Simulation summary

Na3Mg2Ga9 (space group Immm) by r²SCAN -> volume per atom 19.8 Å^3/atom